Simulation summary

tetragonal Y2Co2Zn in P4/mbm, tetragonal; r²SCAN+rVV10; density of states within about 0.4 eV of the Fermi energy 0.890 states/eV per atom